Computed values

LaNiCuGa (space group R3m), (11-20) surface, 6.3 Å film
functional: DFT (r2SCAN)
surface energy: 1.26 J/m2

cubic Cl1 Cu6 O8 Y1 (space group Fm-3m)
functional: PBEsol+DMFT
largest lasting moment of a d shell in the paramagnet: 0.424 μB
largest instantaneous moment of a d shell: 0.893 μB

tetragonal Mg5 Ni1 Pd4 (space group P4/mmm), point defect Pt(Pd) (next to 8 Mg, 1 Ni and 5 Pd), 1-in-16 replacement
functional: v2-sregTM
density of states within about 0.4 eV of the Fermi level: 0.345 states/eV per atom

HfZr4Al (space group Amm2)
functional: LAK
remark: doubtful: it includes the strain energy of another functional's geometry
energy of formation: -0.11 eV/atom

Te1 Zn1, point defect Ru(Zn), 1-in-16 replacement
functional: DFT (r2SCAN)
net spin moment of the cell: 2 μB
largest spin moment on one atom: 1.466 μB

trigonal Ga3 N2 P1 (space group P3m1)
functional: DFT (r2SCAN)
lattice constant a: 3.396 Å
lattice constant c: 8.449 Å

NaCl-type SnSe, point defect W(Sn), 1-in-16 replacement
functional: AM05
remark: doubtful: the moment doesn't fit the electron count, so bands are partly filled on this k-mesh
net spin moment of the cell: 2.853 μB
largest spin moment on one atom: 1.823 μB

L12 CrPt3 (space group Pm-3m), point defect Ga(Pt), 1-in-24 replacement
functional: hybrid DFT (HSE06)
density of states within about 0.4 eV of the Fermi level: 0.552 states/eV per atom
spin polarisation near the Fermi level: 23.05 %
net spin moment of the cell: 26.03 μB
largest spin moment on one atom: 3.488 μB